When orthorhombic Hf2TeSO10 (Pmc21) is calculated with GGA-PBE (remark: doubtful: the cell and its end members may not have kept one structure), the energy of mixing from HfSO5 and HfTeO5 in the Pnma structure is 38.92 meV/atom.